{"formula": "rhombohedral CaPd4In2Sn", "sg": "R-3m", "case": "neutral In on the Pd site (In_Pd) (14-fold site), 32-atom cell", "xc": "r²SCAN", "density of states within about 0.4 eV of the Fermi level [states/eV per atom]": 0.343}
{"formula": "hexagonal TaNi6Zn", "sg": "P-6m2", "xc": "r2SCAN+SOC", "density of states within about 0.4 eV of the Fermi level [states/eV per atom]": 0.832}
{"formula": "cubic La4PoTe3", "sg": "Pm-3m", "case": "neutral La-site vacancy (V_La) (next to 6 Te), 32-atom cell", "xc": "LDA", "density of states within about 0.4 eV of the Fermi level [states/eV per atom]": 0.551}
{"formula": "tetragonal Sc2V2Ge2N", "sg": "I4/mmm", "case": "neutral Sc-site vacancy (v_Sc), 35-atom cell", "xc": "HSE06", "density of states within about 0.4 eV of the Fermi level [states/eV per atom]": 0.584}
{"formula": "tetragonal LaCuPdSb2", "sg": "P4/nmm", "xc": "optB88-vdW", "density of states within about 0.4 eV of the Fermi level [states/eV per atom]": 0.398}
{"formula": "A15 Mo3Al", "case": "Al-site Nb (Nb_Al), 1 in 8", "xc": "optB88-vdW", "density of states within about 0.4 eV of the Fermi level [states/eV per atom]": 0.514}
{"formula": "L12 TaIr3", "sg": "Pm-3m", "xc": "LDA", "density of states within about 0.4 eV of the Fermi level [states/eV per atom]": 0.439}
{"formula": "hexagonal PtCuZn3Sn2", "sg": "P63/mmc", "case": "neutral Zn on the Sn site (Zn_Sn), 42-atom cell", "xc": "PBEsol", "density of states within about 0.4 eV of the Fermi level [states/eV per atom]": 0.261}
{"formula": "SrAg2BiF8", "sg": "P-1", "xc": "OFR2", "remark": "doubtful: the average over energy may be far from the value at the Fermi level itself, and can even change the other way", "density of states within about 0.4 eV of the Fermi level [states/eV per atom]": 0.506}
{"formula": "SrAg3Ga2", "sg": "P6/mmm", "case": "neutral Sr vacancy, 36-atom cell", "xc": "WC", "density of states within about 0.4 eV of the Fermi level [states/eV per atom]": 0.420}
{"formula": "tetragonal Sr2AgGa", "sg": "P4/mmm", "xc": "SOGGA11", "density of states within about 0.4 eV of the Fermi level [states/eV per atom]": 0.709}
{"formula": "monoclinic Hf2Zr2S7Te", "sg": "Pm", "case": "S-site Se (Se_S) (site 3 of 7), 1 in 14", "xc": "BEEF-vdW", "density of states within about 0.4 eV of the Fermi level [states/eV per atom]": 0.162}